DFT results

## vacancy-ordered double perovskite cesium hexachlorostannate
r²SCAN+rVV10 results
shear modulus G: 9 GPa
tensile modulus: 22 GPa

## Ba2BiCl (R-3m)
r²SCAN+rVV10 results
shear modulus G: 13 GPa
tensile modulus: 33 GPa

## Sr2SbI (R-3m)
r²SCAN+rVV10 results
shear modulus G: 16 GPa
tensile modulus: 40 GPa

## Ba2PBr (R-3m)
r²SCAN+rVV10 results
shear modulus G: 17.7 GPa
tensile modulus: 45 GPa